Computed values

## Al<sub>3</sub>BN<sub>2</sub>P<sub>2</sub> (space group P3m1), (11-20) slab, 4.9 Å film
PET-MAD-S 1.6 (machine-learned potential) results
surface energy: 0.99 J/m²

## V3Ni5 (space group Pbam), neutral Ni vacancy (site 1 of 3), 32-atom cell
SG4 results
electronic density of states near the Fermi level (within about 0.4 eV): 1.100 states/eV per atom

## V2PdCu (space group P4/mmm), neutral Pd-on-V antisite, 32-atom cell, from the pure elements
HSE results
remark: doubtful: it includes the strain energy of another functional's geometry
formation energy E<sub>f</sub>: -0.32 eV

## Al<sub>3</sub>Rh<sub>7</sub> (space group C2/m), (100) slab, 12.8 Å film
r2SCAN-L results
remark: doubtful: it includes the strain energy of another functional's geometry
surface energy: 2.11 J/m²

## rock-salt ScAs (space group Fm-3m), (001) surface, 16.2 Å film
GGA-PBEsol results
electronic density of states near the Fermi level (within about 0.2 eV): 0.136 states/eV per atom

## InAlSc<sub>4</sub>N<sub>6</sub> (space group Cmmm)
r²SCAN results
bulk modulus K: 211 GPa

## MoUC<sub>2</sub> (space group Pnma), (001) slab, 16.5 Å film
GGA-PBEsol results
surface energy: 3.32 J/m²

## SnIn<sub>4</sub> (space group C2/m), Pb at the Sn position, 1 in 6
vdW-DF3-opt1 results
remark: doubtful: it includes the strain energy of another functional's geometry
substitutional energy: 0.23 eV

## TiPdSi (space group Pnma), (010) surface, 3.7 Å film
r2SCAN+D3(BJ) results
surface energy: 2.41 J/m²

## Mg2OS (space group Pmmn), neutral Mg interstitial, 32-atom cell, from the pure elements
r²SCAN results
formation energy E<sub>f</sub>: 6.19 eV

## Sr2PdNiAs4 (space group Amm2)
vdW-DF3-opt2 results
theoretical energy gap: 0.00 eV

## AlCo<sub>4</sub>Mn<sub>3</sub> (space group I4/mmm), neutral Mn-on-Co antisite, 32-atom cell
r²SCAN results
electronic density of states near the Fermi level (within about 0.4 eV): 0.682 states/eV per atom
spin polarisation in the vicinity of the Fermi level: 51.46 %
M<sub>tot</sub> per cell: 52.13 Bohr magnetons
maximum local spin moment: 3.469 Bohr magnetons

## CrSnInF<sub>6</sub> (space group P3)
rev-vdW-DF2 results
remark: doubtful
hole conductivity effective mass (directional harmonic mean): 7.533 m0

## La<sub>5</sub>NS<sub>4</sub> (space group I4/mmm), (110) slab, 8.6 Å film
MS1 results
remark: doubtful: it includes the strain energy of another functional's geometry
surface energy: 0.43 J/m²

## H2FePO5 (space group C2/c), N substituting for O (next to 2 H), 10% N
evGW@r2SCAN results
remark: not the ground state; doubtful
theoretical widest gap in the density of states around E<sub>F</sub>: 2.332 eV

## SnAlAu<sub>2</sub>Ba (space group P4/nmm), neutral Sn-on-Au antisite (9-fold site), 30-atom cell
r2SCAN+SOC results
remark: doubtful: a label or description may not fit the structure that was computed
electronic density of states near the Fermi level (within about 0.4 eV): 0.459 states/eV per atom